According to PET-MAD-S 1.6 (machine-learned potential), Li₂RaPbSe₄ [I4̄2m, no. 121] has a C44 of 14.14 GPa, an isotropic Poisson ratio (VRH) of 0.291, a v_L (polycrystal) of 2.952 km s⁻¹, a v_t (polycrystal) of 1.601 km s⁻¹ and a Debye temperature from elastic wave velocities of 171.9 K.